When a 2-atom Ru cluster on CH3-terminated Si(111), with one CH3 per top-layer Si atom is calculated with r²SCAN+rVV10 (remark: this method missed its lab check; reactions weren't searched for, so a lower one may exist), the energy of the surface-bond-breaking configuration relative to the lowest-energy intact configuration is 1.73 eV.

When the clean GaAs(110) surface with an adsorbed Pd_3 cluster is calculated with r²SCAN+rVV10 (remark: this method missed its lab check; reactions weren't searched for, so a lower one may exist), the energy of the surface-bond-breaking configuration relative to the lowest-energy intact configuration is -0.33 eV.